Computed values

Q: What does r2SCAN give for Ca3Ni2O7 (Cmc21, #36)?
A: The bulk modulus K is 155 GPa.

Task: estimate the r2SCAN result for Zn2VN3 (Cmc21).
Answer: shallow-donor binding energy in the hydrogenic effective-mass approximation 49.0 meV, donor Bohr radius 9.0 Å and static relative permittivity ε_r screening a point charge 16.3

Task: estimate the r2SCAN result for C14 Al2Hf (P63/mmc, #194).
Answer: theoretical density 7.53 g/cm³, ΔE vs. competing phases -51 meV/atom, cohesive energy (E_coh) 5.03 eV per atom and Fermi-level density of states 0.28 per eV per atom
In the lab, it shows a density of 7.532 g/cm³ (X-ray).

Task: estimate the r2SCAN result for Mn2Nb Laves phase.
Answer: net spin moment 0.00 μ_B/atom

Task: estimate the PBEsol result for Cu3Ni7 (R-3m, #166).
Answer: formation energy 0.01 eV per atom

Q: What does r2SCAN give for ZrBeSi (P63/mmc)?
A: The formation energy is -0.79 eV per atom.

Q: What does r2SCAN give for olivine-type GeNaO4Sm?
A: The electronic dielectric permittivity ε_el (r2SCAN meta-GGA) is 3.11.

Task: estimate the r2SCAN result for AlCTa3 (Cmcm, #63).
Answer: rigidity modulus 110 GPa and Young's modulus 284 GPa

Task: estimate the HSE06 result for Hg2As3Br (C2/c).
Answer: computed VBM–CBM gap 1.46 eV

Task: estimate the an optimally tuned hybrid (PBE-based, with a spin-orbit correction) result for tristrontium aluminate (P1, #1).
Answer: computed band gap indirectness (E_dir − E_g) from the optimally tuned hybrid 0.00 eV

Q: What does PET-OMat, by classical dynamics at 300 K give for Al5Mn2Ti (I4/mmm, #139) (temperature: 1600)?
A: The linear CTE at room temperature (MD, universal potential) is 13.2 ppm/K.

Task: estimate the r2SCAN result for a neutral vacant gadolinium site (Va_Gd) in GdLu3O6 (Ibca, #73).
Answer: M_tot(with vacancy) − M_tot(pristine) -8 μ_B

Q: What does r2SCAN give for the (112) surface of Ag6CaGa2 (P4/mmm, #123) (remark: on (112), next to Ca and Ga)?
A: The final-state energy for NH3 dissociation onto adjacent sites (r2SCAN) is -0.92 eV.

Q: What does r2SCAN give for the (11-1) surface of Ga31O48Sb (P1, #1)?
A: The γ_surf is 1.26 J m⁻².

Q: What does r2SCAN+rVV10 give for the (221) surface of HfRh (Pm-3m, #221)?
A: The work function Φ is 3.76 eV.

Task: estimate the PBEsol result for the (130) surface of Mg3RhSn (Cmcm, #63).
Answer: γ_surf 0.96 J m⁻²

Task: estimate the r2SCAN result for dolomite-type barium titanium borate.
Answer: theoretical density 4.18 g/cm³, ΔE vs. competing phases -13 meV/atom and cohesive energy (E_coh) 6.64 eV per atom

Task: estimate the r2SCAN+U+rVV10 result for α-molybdenum pentachloride.
Answer: rigidity modulus 9 GPa and Young's modulus 22 GPa

Task: estimate the r2SCAN+rVV10 result for Rb4S4Si (P42/nmc, #137).
Answer: rigidity modulus 8 GPa and Young's modulus 23 GPa

Q: What does r2SCAN give for magnesium orthoborate (Pnnm, #58)?
A: The self-trapped hole level depth is 2.35 eV and the self-trapping energy E_ST of a hole is 0.85 eV.

Task: estimate the r2SCAN result for AlLiMgPd (F-43m, #216).
Answer: net spin moment 0.00 μ_B/atom

Task: estimate the DD-r2SCANH with spin-orbit coupling result for Zn2Ti3O8 (P63mc).
Answer: computed VBM–CBM gap 4.51 eV

Q: What does r2SCAN give for GaSrZn3 (I-4m2, #119)?
A: The theoretical density is 5.85 g/cm³, the ΔE vs. competing phases is 37 meV/atom, the cohesive energy (E_coh) is 2.13 eV per atom and the Fermi-level density of states is 0.41 per eV per atom.

Task: estimate the r2SCAN result for Y2PdGe (P21/m).
Answer: rigidity modulus 44 GPa and Young's modulus 113 GPa

Q: What does r2SCAN give for Co4TiZr (F-43m, #216)?
A: The net spin moment is 0.68 μ_B/atom.

Task: estimate the r2SCAN+rVV10 result for CaCdSn2As4 (I-4).
Answer: average volume per atom 29.7 Å^3/atom

Q: What does HSE06 give for a neutral vacant selenium site (Va_Se) in BeSe2Zn (I-42d, #122)?
A: The M_tot(with vacancy) − M_tot(pristine) is 0.00 μ_B.

Task: estimate the r2SCAN+rVV10 result for a neutral Bi vacancy in BiOS (I4/mmm) (Bi-rich).
Answer: E_f 3.45 eV

Q: What does r2SCAN+rVV10 give for Sc2SnO (Pnma)?
A: The net spin moment is 0.13 μ_B/atom.

Q: What does r2SCAN give for Bi8Ni8Pr7Ti (F-43m, #216)?
A: The bulk modulus K is 80 GPa.

Task: estimate the r2SCAN result for the (001) surface of CdHgTe2 (P-4m2, #115).
Answer: E_vac − E_VBM 5.46 eV

Task: estimate the r2SCAN+rVV10 result for Bi7RhSb24Se48 (Cm).
Answer: bulk modulus K 28 GPa